{"compound": "α-cristobalite SiO2(101) with 4.9 single silanols per nm²", "system": "reaction B-O-H* + GaMe3 → B-O-GaMe2* + CH4 (next cycle's ligand exchange; following O-H* + BCl3 → O-BCl2* + HCl and then O-BCl2* + H2O → O-BCl(OH)* + HCl and then O-BCl(OH)* + H2O → O-B(OH)2* + HCl; the grafted B is bonded to one O of the surface), 1.63 nm² cell", "method": "rev-vdW-DF2//r2SCAN+rVV10", "remark": "not checked against measurements", "energy change on reactant adsorption (adsorbed minus separated) [eV]": -0.72, "reaction energy from separated reactants to separated products [eV]": -1.16, "reaction energy from separated reactants to separated products at the most favorable site found [eV]": -1.67, "reaction energy ΔE from non-interacting reactants to adsorbed products, desorption not included [eV]": -1.33, "ΔE_des (gaseous product) [eV]": 0.16}
{"compound": "Ge(111) terminated with one Br per outermost Ge atom", "system": "etch step (*Ge)3GeBr + H2O(g) → (*Ge)3Ge(OH) + HBr(g) (H2O replacing Br), cell area 1.25 nm²", "method": "rev-vdW-DF2//r2SCAN+rVV10", "remark": "not checked against measurements", "energy of adsorption before the reaction step (negative if bound) [eV]": -0.12, "reaction energy from the separated reactants to the separated products [eV]": 0.66, "final-state energy before desorption, relative to the separated reactants [eV]": 0.37, "E_des(product) [eV]": 0.29}
{"compound": "mono-Cl-terminated Si(100)-(2×1) (one Cl bonded to each dimer atom)", "system": "etch step (*Si)SiCl3 + Br(g) → *Si• + SiBrCl3(g) (Br• breaking the last Si-Si back bond; once the site has reacted with 2 Cl2), cell area 1.18 nm²", "method": "RPBE//r2SCAN+rVV10", "remark": "not checked against measurements; includes the strain of a crowded layer; without the halogen atom's spin-orbit coupling", "energy of adsorption before the reaction step (negative if bound) [eV]": -0.03, "reaction energy from the separated reactants to the separated products [eV]": -5.30}
{"compound": "(0001) surface of β-Si₃N₄ terminated by NH₂ (6.0 nm⁻²) and NH (6.0 nm⁻²)", "system": "etch step (*N)2(*NH)SiF + HF(g) → (*N)2SiF2···*NH2 (HF adding across the Si-N back bond (to *NH); biaxially strained by -4%), in-plane cell area of 1.38 nm²", "method": "HSE06-D3(BJ)//r2SCAN+rVV10 with a ωB97M-V cluster correction", "remark": "not checked against measurements", "energy change on adsorption of the intact reactant (negative if bound) [eV]": -0.85}
{"compound": "hydroxylated α-Al₂O₃(0001) surface bearing 15.3 bridging OH per nm²", "system": "reaction O-Zr(NEtMe)3* + H2O → O-Zr(NEtMe)2(OH)* + HNEtMe (co-reactant's ligand exchange; following O-H* + Zr(NEtMe)4 → O-Zr(NEtMe)3* + HNEtMe; the grafted Zr is bonded to one O and two OH of the surface), simulation cell of area 1.37 nm²", "method": "RPBE//r2SCAN+rVV10", "remark": "not checked against measurements", "energy change on reactant adsorption (adsorbed minus separated) [eV]": -0.13, "reaction energy from separated reactants to separated products [eV]": -1.35, "reaction energy from separated reactants to separated products at the most favorable site found [eV]": -1.42, "reaction energy ΔE from non-interacting reactants to adsorbed products, desorption not included [eV]": -0.19, "ΔE_des (gaseous product) [eV]": -1.16}
{"compound": "amorphous HfO2 with 6.7 F per nm²", "system": "ligand transfer F* + Sn(acac)2 → acac* + SnF(acac), which hands acac to a top Hf atom (originally bonded to 5 F and 1 O), 1.19 nm² cell", "method": "rev-vdW-DF2//r2SCAN+rVV10", "remark": "not checked against measurements; one patch of a glass that a learned potential made; the surface is metastable, as it has a lower form", "energy of adsorption before the reaction step (negative if bound) [eV]": -1.41, "reaction energy from the separated reactants to the separated products [eV]": -0.59, "final-state energy before desorption, relative to the separated reactants [eV]": -1.01, "E_des(product) [eV]": 0.43}
{"compound": "clean (110)-oriented InAs surface", "system": "reaction GaCl3(g) → GaCl2* + Cl* (dissociative adsorption; GaCl2 goes to the As atom and Cl to the In atom) at two bonded surface atoms (bare In and bare As), surface supercell of 1.57 nm²", "method": "HSE06-D3(BJ)//r2SCAN+rVV10", "remark": "not checked against measurements", "energy of adsorption before reaction, with negative values for bound states [eV]": -2.50, "ΔE_rxn from the separated reactants to the product [eV]": -2.00}